{"compound": "4H-CSi", "system": "manganese at an interstitial site (Mn_{i}), 4H phase, in the +1 charge state", "method": "r2SCAN meta-GGA", "distance from Mn to Si (the 3 nearest Si) [Å]": 2.10, "stretching force constant between Mn and Si (the 3 nearest Si) [eV/Å²]": 13.9, "distance from Mn to C (the 3 nearest C) [Å]": 2.15, "stretching force constant between Mn and C (the 3 nearest C) [eV/Å²]": 7.6, "distance from Mn to C (the 4th to 6th nearest C) [Å]": 2.22, "stretching force constant between Mn and C (the 4th to 6th nearest C) [eV/Å²]": 4.7}